| compound | space group | system | method | remark | result |
|---|---|---|---|---|---|
| Mo2NbHf | P2/m | - | PBE | - | DOS within ~0.2 eV of EF 1.039 states/eV per atom; mean magnitude of the group velocity on the Fermi surface 4.409 10⁵ m/s |
| B2 LiMg | - | - | PBE | - | DOS within ~0.2 eV of EF 0.417 states/eV per atom; mean magnitude of the group velocity on the Fermi surface 9.182 10⁵ m/s; isotropic shear modulus μ (Hill approximation) 16.87 GPa; Young's modulus E in the Hill approximation 41.59 GPa; C11 36.00 GPa; C12 20.92 GPa |
| Al2GaCaAs | P3m1 | uniaxial ε_[0001] = -3%, ε⊥ = 0 | revTPSS | - | DOS within ~0.2 eV of EF 0.225 states/eV per atom |
| In2Cu | Fm-3m | - | PBEsol | - | DOS within ~0.2 eV of EF 0.338 states/eV per atom; mean magnitude of the group velocity on the Fermi surface 12.71 10⁵ m/s |
| SnSi4C | P3m1 | biaxial ε∥ = +1.6%, (0001) plane | PBEsol | - | DOS within ~0.2 eV of EF 0.231 states/eV per atom; E(ε) − E(0) 2.962 meV per atom; mean in-plane stress (negative in compression) 1.825 GPa |
| rock-salt GeC | Fm-3m | - | PBE | - | DOS within ~0.2 eV of EF 0.435 states/eV per atom; mean magnitude of the group velocity on the Fermi surface 6.959 10⁵ m/s; isotropic shear modulus μ (Hill approximation) 106.3 GPa; Young's modulus E in the Hill approximation 261.8 GPa; C11 271.4 GPa; C12 108.2 GPa |
| Ge3Sn | R3m | - | WC | - | DOS within ~0.2 eV of EF 0.088 states/eV per atom |
| Cd2Si2Sb3I3 | Cm | - | PBEsol | - | DOS within ~0.2 eV of EF 0.340 states/eV per atom |
| Ru5GeSi4 | R-3m | shear strain of +2.4% between the [1-100] and [11-20] directions | PBE | - | DOS within ~0.2 eV of EF 0.147 states/eV per atom |
| Ag2LaLi | P4/mmm | uniaxial ε_[110] = +1.6%, ε⊥ = 0 | LDA (VWN) | - | DOS within ~0.2 eV of EF 0.655 states/eV per atom; mean magnitude of the group velocity on the Fermi surface 5.140 10⁵ m/s |
| Co5Ir3 | Fmm2 | - | PBEsol | doubtful | DOS within ~0.2 eV of EF 1.125 states/eV per atom |
| WNbCO | Pmma | constrained to the NbWCN lattice | PBEsol | - | DOS within ~0.2 eV of EF 0.474 states/eV per atom |
| NbHfN2 | P-6m2 | - | optB88-vdW | - | DOS within ~0.2 eV of EF 0.451 states/eV per atom; mean magnitude of the group velocity on the Fermi surface 3.257 10⁵ m/s |
| TiNbAlC | P-6m2 | +0.8% biaxial strain in the (0001) plane | r²SCAN | - | DOS within ~0.2 eV of EF 0.337 states/eV per atom; E(ε) − E(0) 1.945 meV per atom; mean in-plane stress (negative in compression) 2.789 GPa |
| MoTiN2 | Pmm2 | biaxial ε∥ = -1%, (100) plane | LDA | doubtful | DOS within ~0.2 eV of EF 0.074 states/eV per atom |
| CsCl-type RuSc | - | uniaxial [001] strain of -2.4% | PBE | - | DOS within ~0.2 eV of EF 0.944 states/eV per atom; mean magnitude of the group velocity on the Fermi surface 5.003 10⁵ m/s; E(ε) − E(0) 6.179 meV per atom; σ_uniaxial (tensile > 0) -4.991 GPa |